Calculated properties

1. W2Mo2SeTe7 [P3m1]: vdW-DF-cx electron band mass 0.52 m_e
2. TiMoN [Cmmm]: PET-OMat-S (machine-learned potential) (remark: without LO-TO splitting) highest-frequency Γ mode without LO–TO splitting 678 1/cm
3. copper gallium ditelluride [#123]: PBEsol cell volume per atom 21.9 Å^3/atom
4. InGaAl2Sb4 [#25]: r2SCAN (remark: doubtful) orientationally averaged electronic relative permittivity εr,∞ 12.38
5. ordered NiSe0.5S0.5 [#187]: PBEsol (remark: doubtful: it includes the strain energy of another functional's geometry) formation enthalpy -0.31 eV per atom
6. Sn3In [#221]: PBE cell volume per atom 27.9 Å^3/atom
7. wurtzite MgTe [P63mc], +1% biaxial strain in the (11-20) plane: PBEsol lowest Γ-point phonon frequency excluding acoustic modes (imaginary reported as negative) 36.74 1/cm, orientationally averaged electronic relative permittivity εr,∞ 5.574
8. bcc elemental antimony: PBE average DOS within approximately ±0.2 eV of the Fermi level 0.638 states/eV per atom, average electron speed at the Fermi level 13.94 10⁵ m/s
9. RhPb2 [#140]: r2SCAN average DOS within approximately ±0.2 eV of the Fermi level 0.505 states/eV per atom
10. W2MoO9 [#123], at 6 GPa: PBE (remark: doubtful) average DOS within approximately ±0.4 eV of the Fermi level 0.095 states/eV per atom
11. AuCu3Sn4 [P-6m2]: PET-OMAD-S (machine-learned potential) (remark: without LO-TO splitting) highest-frequency Γ mode without LO–TO splitting 233 1/cm
12. CaAl2Si2 [P-3m1], +2% biaxial strain in the (0001) plane: PBEsol (remark: without LO-TO splitting) highest-frequency Γ mode without LO–TO splitting 367 1/cm